1. a-SiO2 with a surface OH coverage of 4.1 per nm², tetraisopropoxohafnium adsorbed on a full inhibitor layer of acetic acid (bound by AcOH + OH* → C2H3O2* + H2O; 3.4 per nm²), less one molecule per cell,, 1.45 nm² surface unit cell: r²SCAN+rVV10 (remark: one patch of a glass that a learned potential made; the slab has a lower form) shortest distance from the molecule's Hf to the surface's O 2.36 Å, shortest distance from the molecule's Hf to an inhibitor's O 2.33 Å, shortest distance from the molecule's O to the surface's Si 1.79 Å, height of the precursor's Hf above the undisturbed layer's top heavy atom -0.7 Å, net Bader charge of the adsorbed molecule -0.01 e
2. a-HfO2 with a surface OH coverage of 6.7 per nm², tetrakis(dimethylamido)hafnium adsorbed, 1.19 nm² surface unit cell: r²SCAN+rVV10 (remark: includes a rearrangement of the surface; one patch of a glass that a learned potential made) shortest distance from the molecule's Hf to the surface's O 2.14 Å, shortest distance from the molecule's N to the surface's Hf 2.37 Å, shortest distance from the molecule's N to the surface's H 1.79 Å, elongation of the molecule's most stretched Hf-N bond on adsorption 14 %, net Bader charge of the adsorbed molecule 0.06 e
3. Cu2O(100) with 5.6 bridging OH per nm² (a model of copper's native oxide), tetraisopropoxohafnium adsorbed, 1.43 nm² cell: r²SCAN+rVV10 (remark: crowded by its periodic images; includes a rearrangement of the surface) shortest distance from the molecule's Hf to the surface's O 2.13 Å, shortest distance from the molecule's O to the surface's Cu 1.88 Å, shortest distance from the molecule's O to the surface's H 1.84 Å, elongation of the molecule's most stretched Hf-O bond on adsorption 13 %, net Bader charge of the adsorbed molecule 0.03 e
4. amorphous MoO3 with 4.1 × 10¹⁴ OH/cm² (model of Mo native oxide), (cyclopentadienyl)tris(dimethylamido)hafnium adsorbed, 1.46 nm² surface unit cell: r²SCAN+rVV10 (remark: an electron probably moves on adsorption; one patch of a glass that a learned potential made) shortest distance from the molecule's Hf to the surface's O 2.00 Å, shortest distance from the molecule's N to the surface's Mo 2.37 Å, elongation of the molecule's most stretched Hf-N bond on adsorption 10 %, net Bader charge of the adsorbed molecule 0.94 e